| formula | space group | system | method | remark | MLIP activation barrier Ea for dissociation of adsorbed N₂ at MLIP-optimized geometries [eV] | MLIP transition-state energy for N₂ dissociation on MLIP-relaxed structures [eV] | N₂ dissociation final-state energy EFS (adjacent fragments, ML potential energies and geometries) [eV] |
|---|---|---|---|---|---|---|---|
| tetragonal SrCa₂LaIr | P4/mmm, no. 123 | (110) facet | PET-MAD, on structures that it relaxed and DFT didn't | on (110), next to Ca, La and Sr | 1.23 | -1.08 | -2.71 |